DFT results

* Ge3S8Si [C2, No. 5], neutral sulfur vacancy (site 1 of 4), 24-atom cell, from the pure elements: optB86b-vdW (remark: doubtful: it includes the strain energy of another functional's geometry) defect formation enthalpy ΔHf 1.6 eV
* Al4AsP3 [Cm, No. 8], neutral arsenic vacancy, 32-atom cell, from the pure elements: LDA (remark: doubtful: it includes the strain energy of another functional's geometry) defect formation enthalpy ΔHf 4.1 eV
* O5Ta2 [C2/m, No. 12], neutral oxygen vacancy (site 2 of 3), 28-atom cell, O-rich: MACE-MPA-0 (machine-learned potential) defect formation enthalpy ΔHf 5.8 eV
* Bi2O2Se [I4/mmm, No. 139], neutral oxygen vacancy, 25-atom cell, from the pure elements: SevenNet-l3i5 (machine-learned potential) defect formation enthalpy ΔHf 3.6 eV
* tetragonal LaC2 [I4/mmm], neutral C interstitial, 24-atom cell, C-rich: r²SCAN defect formation enthalpy ΔHf 1.6 eV
* AlGaP2 [P-4m2, No. 115], neutral gallium vacancy, 32-atom cell, from the pure elements: PBEsol defect formation enthalpy ΔHf 4.7 eV
* β-Si3N4 [P63/m], neutral Si interstitial, 28-atom cell, N-rich: PBE+D3(BJ) (remark: doubtful: it includes the strain energy of another functional's geometry) defect formation enthalpy ΔHf 8.8 eV
* C3GeSi3Sn [P3m1, No. 156], neutral silicon vacancy (next to 3 C), 32-atom cell, from the pure elements: PBEsol (remark: doubtful) defect formation enthalpy ΔHf -1.1 eV
* Al2AsP [Pmn21, No. 31], neutral hydrogen interstitial, 32-atom cell, from the pure elements: r²SCAN (remark: doubtful: it includes the strain energy of another functional's geometry) defect formation enthalpy ΔHf 2.3 eV
* Al2Ga2GeO8 [Cm, No. 8], neutral aluminum vacancy (6-fold site), 26-atom cell, from the pure elements: PET-OMat-S (machine-learned potential) defect formation enthalpy ΔHf 12.2 eV
* defect chalcopyrite Al2CdTe4, neutral aluminum antisite on the cadmium site, 35-atom cell, from the pure elements: PBE+D3 (remark: doubtful: it includes the strain energy of another functional's geometry) defect formation enthalpy ΔHf 1.0 eV
* AuIn2Sb2 [P-1, No. 2], neutral antimony antisite on the gold site, 30-atom cell, from the pure elements: PET-MAD-S 1.6 (machine-learned potential) defect formation enthalpy ΔHf 0.9 eV